Calculated properties

| formula | case | functional | result |
|---|---|---|---|
| gaseous RhF(NH2)⁻ | triplet, anion of: amidofluororhodium | ωB97X-D3(BJ) | Rh Hirshfeld charge -0.10 e; F Hirshfeld charge -0.49 e; net charge on the amido ligand from Hirshfeld population analysis -0.41 e; Hirshfeld spin population on the Rh atom 1.77; Hirshfeld spin population on the F atom 0.09; Hirshfeld-integrated spin density on the amide (NH2) ligand 0.13 |
| gaseous SI | name: sulfur monoiodide | CCSD(T)//ωB97X-D3(BJ) | adiabatic ionization energy 9.00 eV |